Simulation summary

- Ag-Cu compound AgCu in P63/mmc, on the lattice of SnCu: GGA-PBEsol in-plane ρ_0 × λ (⊥ c) 14.25 10⁻¹⁶ Ω m², out-of-plane (c-axis) ρλ product 10.23 10⁻¹⁶ Ω m²
- Au-Pd compound AuPd in P-6m2: r2SCAN meta-GGA in-plane ρ_0 × λ (⊥ c) 7.678 10⁻¹⁶ Ω m², out-of-plane (c-axis) ρλ product 17.82 10⁻¹⁶ Ω m²
- TaV2 in I4/mmm: GGA-PBEsol in-plane ρ_0 × λ (⊥ c) 4.487 10⁻¹⁶ Ω m², out-of-plane (c-axis) ρλ product 8.370 10⁻¹⁶ Ω m²
- TaAu3 in I4/mmm: GGA-PBEsol in-plane ρ_0 × λ (⊥ c) 15.95 10⁻¹⁶ Ω m², out-of-plane (c-axis) ρλ product 15.55 10⁻¹⁶ Ω m²
- ZrNb2CN2 in I4/mmm: GGA-PBEsol in-plane ρ_0 × λ (⊥ c) 5.928 10⁻¹⁶ Ω m², out-of-plane (c-axis) ρλ product 13.81 10⁻¹⁶ Ω m², ν_H 0.267, longitudinal sound velocity v_l (polycrystalline) 8.062 km s⁻¹, speed of sound (shear waves, polycrystal) 4.549 km s⁻¹, Θ_D (elastic) 673.9 K
- ScTiRh in P4/nmm: GGA-PBEsol in-plane ρ_0 × λ (⊥ c) 13.77 10⁻¹⁶ Ω m², out-of-plane (c-axis) ρλ product 20.24 10⁻¹⁶ Ω m², ν_H 0.297, longitudinal sound velocity v_l (polycrystalline) 5.310 km s⁻¹, speed of sound (shear waves, polycrystal) 2.855 km s⁻¹, Θ_D (elastic) 367.4 K
- Y-Cu-Zn compound Y3CuZn2 in P4/mmm: GGA-PBEsol in-plane ρ_0 × λ (⊥ c) 12.55 10⁻¹⁶ Ω m², out-of-plane (c-axis) ρλ product 18.66 10⁻¹⁶ Ω m², ν_H 0.289, longitudinal sound velocity v_l (polycrystalline) 4.385 km s⁻¹, speed of sound (shear waves, polycrystal) 2.388 km s⁻¹, Θ_D (elastic) 286.6 K
- Zr2NbC2N in I4/mmm: GGA-PBEsol in-plane ρ_0 × λ (⊥ c) 9.995 10⁻¹⁶ Ω m², out-of-plane (c-axis) ρλ product 8.929 10⁻¹⁶ Ω m², ν_H 0.217, longitudinal sound velocity v_l (polycrystalline) 8.390 km s⁻¹, speed of sound (shear waves, polycrystal) 5.043 km s⁻¹, Θ_D (elastic) 727.2 K
- Sr-Cu compound SrCu2 in P6/mmm, on the lattice of SrZn2: r2SCAN meta-GGA in-plane ρ_0 × λ (⊥ c) 13.74 10⁻¹⁶ Ω m², out-of-plane (c-axis) ρλ product 22.89 10⁻¹⁶ Ω m²
- Ti-In compound TiIn in P4/mmm: DFT-LDA in-plane ρ_0 × λ (⊥ c) 10.35 10⁻¹⁶ Ω m², out-of-plane (c-axis) ρλ product 15.57 10⁻¹⁶ Ω m²
- Pd-Cu compound PdCu in P-6m2: r2SCAN meta-GGA in-plane ρ_0 × λ (⊥ c) 7.266 10⁻¹⁶ Ω m², out-of-plane (c-axis) ρλ product 11.75 10⁻¹⁶ Ω m²
- Al in Fm-3m, -1.2% uniaxial strain along [111]: WC in-plane ρ_0 × λ (⊥ c) 4.920 10⁻¹⁶ Ω m², out-of-plane (c-axis) ρλ product 5.176 10⁻¹⁶ Ω m², energy relative to the unstrained structure 0.928 meV per atom, σ_uniaxial (tensile > 0) -1.465 GPa
- Mo2Ge in P-3m1: r2SCAN meta-GGA in-plane ρ_0 × λ (⊥ c) 6.869 10⁻¹⁶ Ω m², out-of-plane (c-axis) ρλ product 5.467 10⁻¹⁶ Ω m²
- niobium tungsten carbide (NbWC) in P4/nmm: GGA-PBEsol in-plane ρ_0 × λ (⊥ c) 8.709 10⁻¹⁶ Ω m², out-of-plane (c-axis) ρλ product 7.667 10⁻¹⁶ Ω m², ν_H 0.273, longitudinal sound velocity v_l (polycrystalline) 6.383 km s⁻¹, speed of sound (shear waves, polycrystal) 3.566 km s⁻¹, Θ_D (elastic) 504.4 K
- Sc-Ni-Cu compound Sc3NiCu2 in P4/mmm: GGA-PBEsol in-plane ρ_0 × λ (⊥ c) 8.217 10⁻¹⁶ Ω m², out-of-plane (c-axis) ρλ product 10.66 10⁻¹⁶ Ω m², ν_H 0.314, longitudinal sound velocity v_l (polycrystalline) 5.465 km s⁻¹, speed of sound (shear waves, polycrystal) 2.848 km s⁻¹, Θ_D (elastic) 375.8 K
- calcium copper silver silicide (CaCuAgSi2) in I-4m2: GGA-PBEsol in-plane ρ_0 × λ (⊥ c) 15.88 10⁻¹⁶ Ω m², out-of-plane (c-axis) ρλ product 11.56 10⁻¹⁶ Ω m², ν_H 0.276, longitudinal sound velocity v_l (polycrystalline) 5.612 km s⁻¹, speed of sound (shear waves, polycrystal) 3.120 km s⁻¹, Θ_D (elastic) 401.0 K
- Mo-Pd compound MoPd2 in I4/mmm: GGA-PBEsol in-plane ρ_0 × λ (⊥ c) 23.14 10⁻¹⁶ Ω m², out-of-plane (c-axis) ρλ product 14.64 10⁻¹⁶ Ω m²
- scandium zinc antimonide (ScZn2Sb) in I4/mmm, on the lattice of ScAu2Sb: r2SCAN meta-GGA in-plane ρ_0 × λ (⊥ c) 10.38 10⁻¹⁶ Ω m², out-of-plane (c-axis) ρλ product 7.580 10⁻¹⁶ Ω m²
- Y-In-Cu compound YInCu in I4mm: r2SCAN meta-GGA in-plane ρ_0 × λ (⊥ c) 12.60 10⁻¹⁶ Ω m², out-of-plane (c-axis) ρλ product 14.47 10⁻¹⁶ Ω m²
- Hf-Ru-Ni compound Hf2Ru3Ni in R-3m: GGA-PBEsol in-plane ρ_0 × λ (⊥ c) 9.147 10⁻¹⁶ Ω m², out-of-plane (c-axis) ρλ product 10.74 10⁻¹⁶ Ω m², ν_H 0.359, longitudinal sound velocity v_l (polycrystalline) 5.048 km s⁻¹, speed of sound (shear waves, polycrystal) 2.370 km s⁻¹, Θ_D (elastic) 320.5 K
- Ru-Au-Al compound Ru2AuAl3 in P4/mmm: GGA-PBEsol in-plane ρ_0 × λ (⊥ c) 12.52 10⁻¹⁶ Ω m², out-of-plane (c-axis) ρλ product 24.72 10⁻¹⁶ Ω m², ν_H 0.279, longitudinal sound velocity v_l (polycrystalline) 5.818 km s⁻¹, speed of sound (shear waves, polycrystal) 3.223 km s⁻¹, Θ_D (elastic) 444.2 K
- Au in Fm-3m, +1.5% uniaxial strain along [111]: r2SCAN meta-GGA in-plane ρ_0 × λ (⊥ c) 8.460 10⁻¹⁶ Ω m², out-of-plane (c-axis) ρλ product 8.553 10⁻¹⁶ Ω m²
- lanthanum yttrium sulfide (LaYS2) in R-3m: SOGGA in-plane ρ_0 × λ (⊥ c) 12.67 10⁻¹⁶ Ω m², out-of-plane (c-axis) ρλ product 11.37 10⁻¹⁶ Ω m²
- Ta in Im-3m, -0.5% biaxial strain in the (111) plane: optB86b-vdW in-plane ρ_0 × λ (⊥ c) 4.181 10⁻¹⁶ Ω m², out-of-plane (c-axis) ρλ product 4.149 10⁻¹⁶ Ω m², energy relative to the unstrained structure 0.800 meV per atom, average in-plane normal stress (+ tensile, − compressive) -1.422 GPa